{"formula": "AlN:Ca,Zr (8.33 and 8.33 cat%, respectively), layered hexagonal structure with the layers fixed flat", "case": "on a wurtzite-phase (0001) template at -2% epitaxial strain, single quasirandom Al₄₀Ca₄Zr₄N₄₈ supercell", "xc": "r2SCAN+rVV10", "remark": "not checked against measurements", "energy relative to the wz film [meV per formula unit]": 507.7}
{"formula": "vacancy-compensated Ca-doped Hf₀.₅Zr₀.₅O₂ in the antipolar Pbca structure, 6.25% Ca on cation sites, 3.12% V_O on O sites", "case": "polar-phase (111) in-plane lattice, ε∥ = +2%, this phase in its lowest-energy epitaxial orientation, single quasirandom Hf₁₅Zr₁₅Ca₂O₆₂ supercell", "xc": "HSE06 on r2SCAN+rVV10 geometries", "remark": "not checked against measurements", "energy difference from the polar Pca2_1 film, E − E_film(Pca2_1) [meV per formula unit]": -4.1}
{"formula": "parallel bilayer of CdI2-type ZnBr2 on SnSe2 sliding from AbC AbC to AbC BcA stacking", "case": "site order bottom to top, uppercase = anion, coherently strained layers", "xc": "HSE06-D3(BJ) on r2SCAN+rVV10 geometries", "remark": "not checked against measurements", "change in the electrostatic potential rise from the vacuum below to the vacuum above [mV]": -9.6, "reversible 2D polarisation P⊥ (half the absolute change in perpendicular dipole moment per unit area) [pC/m]": 0.042}
{"formula": "reaction Ni(CH2CHCH2)(Cp)* → Ni(cyclo[CCHCHCHCH])(CH2CHCH2)* + H* on Ni/Si-terminated NiSi(111) precovered with 2.6 H per nm²", "case": "in-plane cell area 1.16 nm²", "xc": "harmonic transition-state theory on optB88-vdW//rev-vdW-DF2", "remark": "the same calculation in rev-vdW-DF2 missed its lab check on clean surfaces' barriers; the layer rearranges into a higher form than its reference, and a lower one may exist; may be too fast, as any rise to the separated fragments isn't counted", "log10(k1/s⁻¹), forward step, T = 200 °C": 4.4, "log10(k1/s⁻¹), forward step, T = 300 °C": 6.0, "log10(k1/s⁻¹), forward step, T = 400 °C": 7.2}
{"formula": "the reaction SiClF2* → SiClF* + F* on Co/Si-terminated CoSi2(110)", "xc": "rev-vdW-DF2", "Si-F bond length in the transition state (breaking bond) [angstrom]": 2.48, "absolute value of the transition-state imaginary frequency, frozen slab [1/cm]": 45, "net Bader charge of the adsorbate at the transition state [e]": -0.60, "ZPE difference between transition state and initial state [eV]": -0.03}
{"formula": "monolayer WS₂", "case": "one impact of a neutral 15 eV Ar atom, normal incidence, aimed 0.1 Å from the highest W atom, path passing 1.77 Å from one top S and 1.80 Å from another, slab at 0 K, depth below the host's highest atom (negative above)", "xc": "r2SCAN molecular dynamics", "remark": "one trajectory, not a mean", "Ek(projectile) at t = 1.3 fs [eV]": 15.02, "Ek(projectile) at t = 8.9 fs [eV]": 14.86, "Ek(projectile) at t = 16.7 fs [eV]": 13.71, "Ek(projectile) at t = 25.2 fs [eV]": 9.26, "Ek(projectile) at t = 31.6 fs [eV]": 4.33, "Ek(projectile) at t = 50.4 fs [eV]": 0.18}
{"formula": "In₂O₃ in the amorphous phase", "case": "O atom (bonded to 4 In at 2.10 to 2.48 Å), defect-free, melt-quenched sample 5", "xc": "HSE06 on r2SCAN geometries", "remark": "such values missed their lab check; a learned potential made the glass", "oxygen-17 quadrupolar coupling C_Q [MHz]": -3.18}
{"formula": "YAl₃N₄", "sg": "Cm, no. 8", "case": "Ba substitutional on Al, ordered-alloy cell, site 2a, N coordination number 4, mean interatomic distance to these N atoms 1.96 Å", "xc": "HSE06 hybrid DFT", "remark": "not checked against measurements", "full width at half maximum of the emission band at 300 K for electron capture at charge 0 [eV]": 0.57}